According to DFT (r2SCAN), IrRhSi₄Y₂ [Amm2] has a states at the Fermi level of 0.40 per eV per atom.

At the DFT (r2SCAN) level, IrTc [P6̄m2] shows a states at the Fermi level of 0.71 per eV per atom.

According to DFT (r2SCAN), Ir₅Rh₄ [I4/mmm] has a states at the Fermi level of 0.94 per eV per atom.

At the DFT (r2SCAN) level, AuCa₂Ge [P2₁/m] shows a states at the Fermi level of 0.46 per eV per atom.

According to r2SCAN+rVV10, Ca₃MnSe₈Y₃ [R3̄m] has a states at the Fermi level of 0.20 per eV per atom.

According to DFT (r2SCAN), Y2IrGe [P21/m] has a states at the Fermi level of 0.70 per eV per atom.

According to DFT (r2SCAN), Cu₂HfIn₂Rh₂Zr [P4̄m2] has a states at the Fermi level of 0.60 per eV per atom.

At the DFT (r2SCAN) level, AuInPd₂ [Fm3̄m] shows a states at the Fermi level of 0.36 per eV per atom.